Computed values

We ran DFT-r2SCAN on AlBN2 [Pmc21] (-1.2% biaxial strain in the (100) plane) and found that its longest distance from B to its first shell of neighbours is 1.684 Å and its strain normal to the (100) plane is 0.597 %.

We ran DFT-r2SCAN on AlB2N3 [Imm2] and found that its longest distance from B to its first shell of neighbours is 1.639 Å.

When GaB4As3PSb [P1] (-2.4% uniaxial strain along [100]) is calculated with DFT-r2SCAN, the longest distance from B to its first shell of neighbours is 2.277 Å and the mean transverse strain is 0.581 %.

When Ca2Co2BSi [Immm, No. 71] (-3% biaxial strain in the (100) plane) is calculated with DFT-r2SCAN, the longest distance from B to its first shell of neighbours is 1.777 Å and the strain normal to the (100) plane is 2.693 %.

We ran DFT-r2SCAN on Mo2CoB2 [Immm, No. 71] and found that its longest distance from B to its first shell of neighbours is 2.067 Å.

We ran DFT-r2SCAN on CrB4 (chromium tetraboride) [Immm, No. 71] (+0.8% uniaxial strain along [100]) and found that its longest distance from B to its first shell of neighbours is 1.857 Å and its mean transverse strain is -0.112 %.

We ran DFT-r2SCAN on beta-WB [Cmcm] (-2.4% uniaxial strain along [010]) and found that its longest distance from B to its first shell of neighbours is 1.869 Å and its mean transverse strain is 0.780 %.

When CrB-type niobium monoboride (+1.6% biaxial strain in the (001) plane) is calculated with DFT-r2SCAN, the longest distance from B to its first shell of neighbours is 1.868 Å and the strain normal to the (001) plane is -0.809 %.

When BaSrMgB2S6 [Cm, No. 8] (-1% biaxial strain in the (100) plane) is calculated with DFT-r2SCAN, the longest distance from B to its first shell of neighbours is 1.824 Å and the strain normal to the (100) plane is 0.722 %.

We ran DFT-r2SCAN on manganese aluminium boride MAB phase (+2% biaxial strain in the (001) plane) and found that its longest distance from B to its first shell of neighbours is 1.767 Å and its strain normal to the (001) plane is -0.762 %.

When AlBP2 [Pmn21, No. 31] (+1.5% uniaxial strain along [100]) is calculated with DFT-r2SCAN, the longest distance from B to its first shell of neighbours is 2.103 Å and the mean transverse strain is -0.196 %.

We ran DFT-r2SCAN on B3N2P [Imm2] and found that its longest distance from B to its first shell of neighbours is 1.667 Å.

We ran DFT-r2SCAN on B3NP2 [Imm2, No. 44] (-3% uniaxial strain along [010]) and found that its longest distance from B to its first shell of neighbours is 1.742 Å and its mean transverse strain is 0.388 %.

We ran DFT-r2SCAN on TaRh2B4 [Immm] (+0.75% uniaxial strain along [001]) and found that its longest distance from B to its first shell of neighbours is 1.846 Å and its mean transverse strain is -0.218 %.

We ran HSE06+D3 on BFCl2 [Cmcm, No. 63] (at 3 GPa) and found that its longest distance from B to its first shell of neighbours is 1.319 Å and its change in volume is -24.21 %.